DFT-r2SCAN gives Ba3Zn2In3 (#63) a plasma energy of 2.30 eV, a root-mean-square Fermi velocity of 3.19 ×10⁵ m/s, a λ × ρ_0 of 33.7 ×10⁻¹⁶ Ω m², an ω_p,min of 1.91 eV, a largest intraband plasma frequency of 2.65 eV and a resistivity–mean free path product along the best axis of 25.0 ×10⁻¹⁶ Ω m².

DFT-r2SCAN predicts that Co2ZnAl3 (#123) has a 400–700 nm absorption cross section per volume of a sphere in water in the small-particle limit of 15 μm²/μm³ and a 700–1350 nm absorption cross section per volume of a sphere in water in the small-particle limit of 4.1 μm²/μm³.

DFT-r2SCAN gives Nb2Mn3Ir (#12) a density of states at the Fermi level of 0.91 per eV per atom.

DFT-r2SCAN gives Ti3Se4 (#176) an electric field gradient V_zz at Ti of 2.45 ×10²¹ V/m², a (V_xx − V_yy)/V_zz at the Ti site of 0.44, a magnitude of C_Q(Ti) of 14.6 MHz and a highest Ti NQR frequency of 3.07 MHz.